We ran r2SCAN+rVV10 on a (213) slab of Br5CuRb2 in I4mm, tetragonal (remark: may be polar) and found that its γ_surf is 0.2 J/m2. When AsInO3 in R3m, rhombohedral is calculated with r2SCAN+rVV10, the net spin moment is 0.0 Bohr magnetons per atom. When Cd3S4Zn in P-43m, cubic is calculated with r2SCAN meta-GGA, the lattice thermal conductivity along the most conductive direction at room temperature (BTE, r2SCAN) is 10.66 W m⁻¹ K⁻¹. When Ag2CdS3SeSn in Pc, monoclinic (carriers: holes) is calculated with HSE06 hybrid DFT, the minimum effective mass of holes over all directions at the HSE06 level is 0.83 mₑ, the largest eigenvalue of the HSE06 hole effective mass tensor is 1.50 mₑ, the assured hole density-of-states effective mass (HSE06) is 1.21 mₑ, the Nv*K* for holes (HSE06) is 1.1, the assured p-type complexity factor at the HSE06 level is 1.1 and the minimum vertical separation between the two highest valence bands near the VBM (HSE06) is 0.03 eV. When BaTi2O5 in Cmcm is calculated with HSE06, on the structure from r2SCAN, the high-frequency dielectric constant (HSE06) is 4.92. We ran r2SCAN meta-GGA on Ag2CuTaTe4 in P-42m and found that its formation enthalpy is -0.3 eV per atom. We ran r2SCAN meta-GGA on a (100) slab of Ga3K in I-4m2, tetragonal and found that its work function is 3.2 eV. We ran r2SCAN+U on AsO10V3 in P-4m2, tetragonal and found that its elastic shear modulus is 34 GPa and its E is 83 GPa. When AlIn5Mg4 in P4/m, tetragonal is calculated with r2SCAN meta-GGA, the formation enthalpy is -0.1 eV per atom. We ran Boltzmann equation in r2SCAN+U on mariinskite (beryllium chromite) (remark: without scattering by spins) and found that its lattice thermal conductivity anisotropy κ_max/κ_min at room temperature (r2SCAN+U, BTE) is 1.31, its lattice thermal conductivity along the least conductive direction at room temperature (BTE, r2SCAN+U) is 40.55 W m⁻¹ K⁻¹ and its Tr(κph)/3 at room temperature from the phonon Boltzmann equation at the r2SCAN+U level is 47.72 W m⁻¹ K⁻¹. We ran r2SCAN meta-GGA on Ga6LaPd in P4/mmm, tetragonal and found that its electron-phonon resistivity at 300 K is 24 uOhm cm. We ran HSE06 hybrid DFT on O8Pt4Rb in R-3m, rhombohedral and found that its formation enthalpy is -0.6 eV per atom. We ran r2SCAN meta-GGA on a (110) slab of HgO4Zn3 in Pmn21, orthorhombic and found that its γ_surf is 0.9 J/m2. When AlN2Zr4 in P63/mmc, hexagonal is calculated with r2SCAN meta-GGA, the formation enthalpy is -1.3 eV per atom. When AlPd6V in P4/mmm, tetragonal (pair: Al V) is calculated with PET-OMATPES, in a cluster expansion on structures that the potential relaxed and DFT didn't, the critical temperature for disordering predicted by a machine-learned interatomic potential's cluster expansion is 270 K, the temperature for complete loss of chemical long-range order from an MLIP cluster expansion (CE) is 280 K, the antisite fraction at 1000 K from an MLIP-based cluster expansion is 50 % and the chemical ordering energy from a cluster expansion fitted to a machine-learning potential is 4 meV atom⁻¹. When InZr4Te8 in R-3m is calculated with r2SCAN meta-GGA, the atomic volume is 34 Å³ per atom. We ran HSE06 hybrid DFT on CdClS2Sb in Pnma, orthorhombic and found that its theoretical min. direct gap is 2.53 eV. When the (001) surface of La3IrSn in Pnma is calculated with r2SCAN meta-GGA, the γ_surf is 0.8 J/m2. When La4ON2 in R-3m is calculated with r2SCAN meta-GGA, the plasma frequency anisotropy ωp,mid/ωp,max along the principal axes is 1, the total solar absorptance of a smooth, flat surface is 48 %, the visible light transmission (VLT) at 10 nm film thickness is 73 %, the negative of the ratio of the real to the imaginary part of the permittivity at 633 nm is 0.74, the reflectivity R(λ = 633 nm) is 53 % and the ΔR between polarizations at 633 nm is 2 points. When KNbO2(SeO4)·H2O in P21/c, monoclinic (temperature: 300) is calculated with HSE06 hybrid DFT, the κL along c at room temperature (HSE06, phonon BTE) is 1.21 W m⁻¹ K⁻¹. When Cd2CuInS4 in Cm, monoclinic is calculated with HSE06 hybrid DFT, the atomic volume is 24 Å³ per atom. When chalcopyrite MgP2Sn is calculated with derived from AMSET without the carriers' screening of phonons (r2SCAN's bands fitted to HSE06's, with spin-orbit coupling), and from the phonons' Boltzmann equation (r2SCAN), the n-type zT_max at 900 K with κ_lat extrapolated from 300 K is 0.377. We ran r2SCAN+U on Pr2MnZrO6 in P21/c and found that its MFP above which phonons contribute half of κL at room temperature from the Boltzmann transport equation with r²SCAN+U is 38.0 nm and its 4-phonon to total scattering rate ratio τ_4ph⁻¹/τ_tot⁻¹ for heat-carrying modes (phonon BTE, r2SCAN+U, 300 K) is 9.0 %. We ran TASK on Cd2STe in P3m1, trigonal and found that its theoretical difference between the minimum direct gap and the fundamental gap with the TASK functional is 0.00 eV.